First-principles data

| compound | symmetry | method | ΔE_f [eV per atom] |
|---|---|---|---|
| CuP2O6 | C2/c, no. 15 | r2SCAN+U+rVV10 | -2.02 |
| KNaCdTe2 | P3m1, no. 156 | r2SCAN+rVV10 | -0.94 |
| CuIn31P31At | Cm, no. 8 | r2SCAN+rVV10 | -0.32 |
| HfNb4O8 | Cmce, no. 64 | r²SCAN | -2.83 |
| IrPS | Pca21, no. 29 | r2SCAN+rVV10 | -0.90 |
| Ti19V4O48 | Cm, no. 8 | r2SCAN+U | -3.07 |
| Ni2InSi2 | I4/mmm | r²SCAN | -0.13 |
| (N2O)(CF4)2(PF5)5 | R3m, no. 160 | r2SCAN+rVV10 | -2.44 |
| TaMoSe | P4/nmm | optB86b-vdW | -0.34 |
| CaBe2SiO5 | P31c, no. 159 | r²SCAN | -2.94 |
| W5Ge3 | I-4m2, no. 119 | r²SCAN | 0.28 |
| Sc5Hf3 | Amm2, no. 38 | r²SCAN | 0.04 |
| VPt8 | I4/mmm, no. 139 | r²SCAN | -0.29 |
| WSi2P4 | P63/mmc, no. 194 | r²SCAN | -0.30 |
| YTiNb2S6 | P6322 | r²SCAN | -1.66 |
| SrCd2As2 | P63/mmc, no. 194 | r2SCAN+rVV10 | -0.74 |